Simulation summary

clean GaAs(110), surface Ga atom (bonded to 3 As, and to N of the adsorbate; 0.4 Å below the adsorbate-free surface's top heavy atom) beside intact adsorbed NH3, coverage 0.74 per nm²
functional: r2SCAN+rVV10
minimum Ga–As bond length: 2.44 Å
longest Ga–As bond length: 2.45 Å
r(Ga_surf–N_ads): 2.10 Å

bare In0.5Ga0.5As(110), surface Ga atom (bonded to 3 As, and to C of the adsorbate; 0.7 Å below the adsorbate-free surface's top heavy atom) beside intact adsorbed CO, coverage 0.69 per nm²
functional: r2SCAN+rVV10
remark: the alloy is an ordered stand-in
minimum Ga–As bond length: 2.44 Å
longest Ga–As bond length: 2.47 Å
r(Ga_surf–C_ads): 2.19 Å